Calculated properties

1. aqueous-phase [SnF₅(H₂O)]−, octahedral, singlet: B3LYP-D4/C-PCM with 12 explicit outer waters mean bond length from Sn to F 2.004 Å, mean bond length from Sn to water 2.085 Å, number of hydrogen bonds donated to the outer waters 2, number of hydrogen bonds accepted from the outer waters 6
2. [SnF₄(H₂O)₂] (solvent: water), octahedral, singlet: B3LYP-D4/C-PCM with 12 explicit outer waters mean bond length from Sn to F 1.996 Å, mean bond length from Sn to water 2.109 Å, number of hydrogen bonds donated to the outer waters 4, number of hydrogen bonds accepted from the outer waters 5